Calculated properties

1. triclinic ordered CdSnAs0.5P1.5 (P1): PBE volume 26.9 Å³/atom
2. monoclinic CoAuAl (Pm), under an applied pressure of 2.5 GPa: PBE volume 14.3 Å³/atom